r²SCAN+rVV10 gives the reaction Ru(chd)(CO)3 → C9H7O3Ru* + H* (by C-H scission; Ru(chd)(CO)3 = tricarbonyl(1,3-cyclohexadiene)ruthenium) at a full inhibitor layer of trimethoxy(propyl)silane (bound by Si(nPr)(OMe)3 → SiC6H15O3* + ½ H2; 1.9 per nm²) on pristine Ru(0001) (simulation cell cross-section 1.57 nm²) (remark: an unconfirmed saddle; the inhibitors move aside, over an unknown barrier) a transition-state Bader charge of the reacting Ru atom of 0.07 e, a transition-state Bader charge of the reacting C atom of -0.11 e and a transition-state Bader charge of the reacting H atom of -0.10 e.